First-principles data

tetragonal ScAsS (P4/nmm, no. 129)
functional: r2SCAN+rVV10
E_f: -1.56 eV per atom